{"formula": "ordered Ta0.8Nb0.2Ru", "sg": "P4/mmm", "xc": "r2SCAN", "real dielectric function ε1(633 nm)": 8.6, "ε″(633 nm)": 23}
{"formula": "CrGa2", "sg": "P4/mmm", "xc": "r2SCAN", "chromium electric field gradient (Vzz) [×10²¹ V/m²]": -3.28, "asymmetry parameter η of the Cr EFG tensor": 0.00, "Cr quadrupolar coupling constant CQ (absolute value) [MHz]": 11.9, "frequency of the uppermost Cr NQR line [MHz]": 5.95, "gallium electric field gradient (Vzz) [×10²¹ V/m²]": 14.0, "asymmetry parameter η of the Ga EFG tensor": 0.63}
{"formula": "Ni7Ge4", "sg": "P-6m2", "xc": "r2SCAN", "stiffness matrix element C11 [GPa]": 289, "stiffness matrix element C12 [GPa]": 189, "stiffness matrix element C13 [GPa]": 98.2, "stiffness matrix element C33 [GPa]": 290, "stiffness matrix element C44 [GPa]": 41.2}
{"formula": "CsTi2OTe2", "sg": "P4/mmm", "xc": "r²SCAN+rVV10", "magnetic moment per atom [μB per atom]": 0.00}